First-principles data

formula & case & functional & remark & result \\
\hline
gas-phase EI fragmentation pathway ZrF3(NH2) + e⁻ → [ZrF3]⁺ + NH2 + 2e⁻ & - & B2GP-PLYP-D3(BJ)//ωB97X-D3(BJ) & not checked against measurements & thermochemical threshold energy at 0 K 12.30 eV \\
bulk GaN (P63mc) in which germanium occupies 6.25% of the gallium positions (impurity density 2.7×10²¹ cm⁻³) & periodic array of neutral dopants, at the undoped r2SCAN lattice, no spin-orbit coupling & LAK on r2SCAN geometries & the same calculation in HSE06 missed its lab check & calculated change in the band gap on doping (between the host-like band edges) -0.202 eV \\
the gas-phase dissociation Cu(NH2)(acac)⁺ → Cu(acac) + NH2⁺ & acac: acetylacetonato & ωB97M-V//ωB97X-D3(BJ) & not checked against measurements; the double hybrid and the other functionals disagree; a ground state's spin is unsure; spin-contaminated & dissociation energy at 0 K 5.48 eV \\
reaction hfac* + O* → CF3C(O)CC(CF3)O* + OH* on Rh(211) & hfac: hexafluoroacetylacetonate & rev-vdW-DF2 & this method missed its lab check; the barrier may be too low, as DFT didn't follow the whole path & activation barrier from the separately adsorbed reactants 1.37 eV \\
Rh6/Ta(110) & lowest heaped or upright form & r2SCAN+rVV10 & - & shortest Rh-Rh distance within the cluster 2.53 Å; shortest distance to a surface Ta atom 2.45 Å; net Bader charge on the cluster -3.98 e; net Hirshfeld spin moment on the cluster 0.0 μB; adhesion energy against the free cluster frozen in this shape (positive if bound) 23.98 eV \\
the gas-phase reaction SiMe3Et → SiHMe3 + C2H4 & - & transition-state theory on ωB97M-V//PBE0-D3(BJ) & not checked against measurements & log10 of the high-pressure rate constant in s⁻¹ (200 °C) -29.2; log10 of the high-pressure rate constant in s⁻¹ (300 °C) -21.8; log10 of the high-pressure rate constant in s⁻¹ (400 °C) -16.6 \\
Y,V-codoped polar orthorhombic ZrO2 (Pca2₁) with 3.12% Y and 3.12% V on the cation sites & stress-free, one quasi-random Zr30YVO64 cell, single domain, axis 1 the long one and 3 along the polarization as counted from fluorite & HSE06 & not checked against measurements & piezoelectric constant d33 -1.8 pm/V; piezoelectric constant d31 -6.9 pm/V; piezoelectric constant d32 -2.3 pm/V; piezoelectric constant d15 -7.9 pm/V; piezoelectric constant d24 8.0 pm/V; piezoelectric constant d33,f of a clamped film (along c) -4.02 pm/V \\
gas-phase dissociative electron attachment e⁻ + SeCl(NMe2) → SeCl⁻ + NMe2 & - & ωB97M-V//ωB97X-D3(BJ) & not checked against measurements & thermochemical threshold energy at 0 K -0.11 eV \\
SiMe3F adsorbed on fluorinated monoclinic HfO2(-111), with 18.3 F per nm² & coverage 0.76 per nm², intact & r2SCAN+rVV10 & not checked against measurements; the surface is metastable, as it has a lower form; a bond of the surface opens & adsorption energy (negative if bound) -1.13 eV \\
gaseous Mo(NCMe) & name: (acetonitrile)molybdenum & binary-encounter-Bethe (BEB) theory on Hartree-Fock orbitals with an ωB97M-V threshold & not checked against measurements; Hartree-Fock's electronic state may differ from DFT's & total electron-impact ionization cross section at 50 eV 11.9 Å²; total electron-impact ionization cross section at 70 eV 12.4 Å²; total electron-impact ionization cross section at 100 eV 12.0 Å²; total electron-impact ionization cross section at 200 eV 9.52 Å²; total electron-impact ionization cross section at 500 eV 5.60 Å²; total electron-impact ionization cross section at 1000 eV 3.40 Å² \\
isolated neutral Ni–Tc atom pair & lowest electronic state found, relative to the separate atoms & scalar-relativistic Hartree-Fock & not checked against measurements & interaction energy (1.3 Å apart) 31.39 eV; interaction energy (1.4 Å apart) 22.02 eV; interaction energy (1.5 Å apart) 15.94 eV; interaction energy (1.6 Å apart) 11.37 eV; interaction energy (1.8 Å apart) 6.190 eV; interaction energy (2 Å apart) 3.491 eV \\
HfO2/SiO2 on Si(001) (model 2) & Si atom (bonded to 1 O at 1.67 Å and 3 Si at 2.36 to 2.42 Å; 0.5 Å into the Si from the Si/SiO2 interface at the channel's lower face) in a stack & r2SCAN ΔSCF on HSE06 geometries & atoms' shifts narrowly missed their lab check; one small model of the interface; the frozen core made Si's shifts 12% too large in test molecules & core-level Si 2p binding-energy shift (relative to the mean line inside the Si) 1.08 eV \\